{"formula": "amorphous InGaZnO4 (cooled at 3 K/ps)", "case": "O atom (bonded to 2 Ga and 1 Zn; to 1 In, 2 Ga and 1 Zn without the defect; 3.57 Å from the defect) at an O vacancy (charge 0; the missing O was bonded to 3 In and 1 Zn; nearest metals In at 1.4 Å, In at 2.0 Å, In at 2.7 Å, Zn at 2.7 Å and Ga at 3.1 Å)", "xc": "r2SCAN", "remark": "such values missed their lab check; a learned potential made the glass; it may ionize in a larger cell", "¹⁷O quadrupolar coupling constant C_Q [MHz]": 4.22, "asymmetry parameter η of the electric field gradient tensor": 0.38}